DFT results

We ran r²SCAN+U on the (001) surface of NiSO4 (Cmcm) (ending in half a plane of Ni over O) and found that its outward displacement of the outermost Ni atoms relative to the slab centre is -0.37 Å.

When a Ca5Ga3(101) slab (I4/mcm) (outermost layer half a plane of Ca, subsurface Ca and Ga) is calculated with r²SCAN, the outward displacement of the outermost Ca atoms relative to the slab centre is -0.18 Å.

When the (010) surface of Li2Sn(OH)6 (P21/c) (ending in H over half a plane of Li2O4H2, H, O and Sn) is calculated with r²SCAN, the outward displacement of the outermost H atoms relative to the slab centre is -0.10 Å.

We ran r²SCAN+rVV10 on an ordered In0.5Al0.5Cl2(001) slab (Pnma) (outermost layer 2 Cl, subsurface In, Al and Cl) and found that its outward displacement of the outermost Cl atoms relative to the slab centre is -0.13 Å.

We ran r²SCAN+rVV10 on the (001) surface of BaSr3Ir (P21) (ending in BaSr over Ir) and found that its outward displacement of the outermost Sr atoms relative to the slab centre is 0.00 Å and its outward displacement of the outermost Ba atoms relative to the slab centre is 0.10 Å.

We ran r²SCAN on an YNi6Si6(001) slab (P-4b2) (outermost layer half a plane of Y, subsurface 2 Si) and found that its outward displacement of the outermost Y atoms relative to the slab centre is -0.39 Å.

When a CsUO2(SeO3)Cl(011) slab (P21/c) (outermost layer Cl, subsurface O) is calculated with r²SCAN, the outward displacement of the outermost Cl atoms relative to the slab centre is -0.10 Å.

When a BaCu(PO4)F(010) slab (P212121) (outermost layer half a plane of O, subsurface half a plane of O, Cu, O, P, F, BaO, BaO, F, P, O, Cu, 2 O, 2 O and Cu) is calculated with r²SCAN, the outward displacement of the outermost O atoms relative to the slab centre is -0.41 Å.